DFT-r2SCAN predicts that orthorhombic CuRu7 (space group Cmm2) has a bulk resistivity at room temperature of 36.4 μΩ·cm.
DFT-PBEsol gives hexagonal RhTi2C (space group P6_3/mmc) a bulk resistivity at room temperature of 15.9 μΩ·cm.
DFT-PBEsol gives hexagonal NbTaCN (space group P-6m2) a bulk resistivity at room temperature of 25.9 μΩ·cm.
DFT-PBEsol predicts that α-zirconium (+3% shear strain between [11-20] and [0001]) has a bulk resistivity at room temperature of 50.8 μΩ·cm. In experiments on unstrained Zr (hexagonal, P63/mmc), the resistivity is 40 μΩ cm (273 K).
DFT-PBEsol gives trigonal Mo4WTa (space group P-3m1) a bulk resistivity at room temperature of 4.6 μΩ·cm.
DFT-PBEsol gives TaNbW2C3 (space group R3m) a bulk resistivity at room temperature of 40.4 μΩ·cm.
DFT-r2SCAN gives γ''-Ni3Nb (space group I4/mmm) a bulk resistivity at room temperature of 11.0 μΩ·cm.
DFT-PBEsol gives orthorhombic NbTiGe (space group Pmmn) (on the lattice of TiMoGe) a bulk resistivity at room temperature of 33.9 μΩ·cm.
DFT-PBEsol predicts that rhombohedral RhRu2 (space group R32) has a bulk resistivity at room temperature of 10.1 μΩ·cm.
DFT-r2SCAN gives tetragonal Ni2PdHfGe2 (space group P4mm) (+2% biaxial strain in the (001) plane) a bulk resistivity at room temperature of 66.6 μΩ·cm.
DFT-r2SCAN gives Nb3C (space group Cmcm) (on the lattice of V3C) a bulk resistivity at room temperature of 14.4 μΩ·cm.
DFT-r2SCAN predicts that trigonal NbTaC (space group P31m) has a bulk resistivity at room temperature of 35.3 μΩ·cm.
DFT-PBEsol gives tetragonal RhAl (rhodium aluminide) (space group P4/mmm) a bulk resistivity at room temperature of 4.3 μΩ·cm.
DFT-PBEsol gives tetragonal Ru4Ti (space group I4/m) a bulk resistivity at room temperature of 37.0 μΩ·cm.
DFT-PBEsol gives NbZn (space group P21/m) a bulk resistivity at room temperature of 30.0 μΩ·cm.
DFT-PBEsol predicts that tetragonal ordered MgZr0.5Ti0.5 (space group P4mm) has a bulk resistivity at room temperature of 27.2 μΩ·cm.
DFT-PBEsol gives rhombohedral ordered Ti1.5Zr1.5Au (space group R32) a bulk resistivity at room temperature of 42.0 μΩ·cm.
DFT-r2SCAN predicts that tetragonal CuRhYSi2 (space group I-4m2) has a bulk resistivity at room temperature of 23.3 μΩ·cm.
DFT-PBEsol predicts that tetragonal NbTa2TiC4 (space group P4/mmm) has a bulk resistivity at room temperature of 17.2 μΩ·cm.
DFT-r2SCAN gives tetragonal Cu3YCa2 (space group P4/mmm) (on the lattice of Ca2YZn3) a bulk resistivity at room temperature of 27.8 μΩ·cm.
DFT-PBEsol gives cubic PdTa3 (space group Pm-3n) a bulk resistivity at room temperature of 113.7 μΩ·cm.
DFT-PBEsol gives tetragonal Mo2Ta3 (space group I4/mmm) a bulk resistivity at room temperature of 7.9 μΩ·cm.
DFT-PBEsol gives hexagonal TiHfCSb (space group P-6m2) (on the lattice of HfZrCSb) a bulk resistivity at room temperature of 30.4 μΩ·cm.
DFT-PBEsol gives Au (gold) (+3% uniaxial strain along [110], other dimensions held) a bulk resistivity at room temperature of 2.9 μΩ·cm. Experimentally, unstrained Au (Fm-3m) has a resistivity of 2.4 μΩ cm (300 K).